{"formula": "trigonal YScC", "sg": "P3m1", "xc": "r²SCAN+rVV10", "resistivity times mean free path along worst axis [×10⁻¹⁶ Ω m²]": 95.6}
{"formula": "amorphous Bi69Si16Nb15 oxide", "xc": "r2SCAN meta-GGA", "remark": "a learned potential made the glass", "static dielectric constant": 26.616}
{"formula": "Hf6MnGe2", "sg": "P-62m", "xc": "r2SCAN meta-GGA", "spin wave stiffness [meV Å²]": 543, "exchange stiffness [pJ/m]": 3.2}
{"formula": "Ba2MgSi2O7", "sg": "C2/c", "case": "Si on Mg's site", "xc": "r²SCAN with HSE06 band edges", "remark": "further charges may be stable", "transition level above valence band (0/-2) [eV]": 6.23, "transition level below conduction band (0/-2) [eV]": 0.02}
{"formula": "triclinic Li8Nb2O9", "sg": "P-1", "case": "Cl substitutional on O, Wyckoff 2i, x = 0.42, y = 0.36, z = 0.06, growth conditions giving the defect its lowest formation energy", "xc": "r²SCAN with HSE06 band edges", "remark": "further charges may be stable", "formation energy with Fermi level in mid gap [eV]": 0.29}
{"formula": "tetragonal Cu2Ge", "sg": "I4/mmm", "xc": "r2SCAN meta-GGA", "width of hyperbolic range [eV]": 0.00}
{"formula": "tetragonal U2IrC2", "sg": "I4/mmm", "xc": "r2SCAN meta-GGA", "field gradient Vzz (Ir) [×10²¹ V/m²]": -55.1, "field gradient's asymmetry (Ir)": 0.00, "quadrupole coupling size (Ir) [MHz]": 1087, "highest NQR line (Ir) [MHz]": 543, "field gradient Vzz (C) [×10²¹ V/m²]": 0.19}
{"formula": "monoclinic FeNbTe2", "sg": "P21/c", "xc": "r²SCAN + SOC", "magnetic anisotropy constant [MJ/m³]": 0.22, "magnetic anisotropy energy [meV per magnetic atom]": 0.13, "magnetic anisotropy field [T]": 2.2, "magnetic hardness parameter": 2.14, "bound on the energy product [kJ/m³]": 12}
{"formula": "ZnPt3O6", "sg": "Cmmm", "case": "F on O's site, site 4j at 0 0.15 0.5, in equilibrium with the phases into which the crystal would decompose", "xc": "r²SCAN with HSE06 band edges", "remark": "further charges may be stable", "formation energy with Fermi level at valence band top (charge -1) [eV]": 2.61}
{"formula": "monoclinic Bi3ScS6", "sg": "P21/m", "xc": "HSE06 + SOC", "undoped Seebeck coefficient (second, 600 K) [μV/K]": 23}
{"formula": "tetragonal NbAs(001)/cubic ErAuSn(100) stack", "xc": "r²SCAN+rVV10", "interface dipole [eV]": 0.48}
{"formula": "Au(001)/C-terminated WC(0001) (tungsten carbide structure) interface", "xc": "r²SCAN+rVV10", "remark": "the work of adhesion missed its lab check", "contact angle [degrees]": 0}